Computed values

With DFT (PBE), we obtain for Ga3CuRu4 in Im-3m a ΔE_f of -0.12 eV/atom. With r2SCAN+rVV10, we obtain for KMgI3 in R-3c a ΔE_f of -1.35 eV/atom. With r2SCAN meta-GGA, we obtain for InTh3N in Pm-3m a ΔE_f of -0.84 eV/atom. Calculations on OsLu2I2 in R-3m with vdW-DF3-opt2 yield a ΔE_f of -0.61 eV/atom.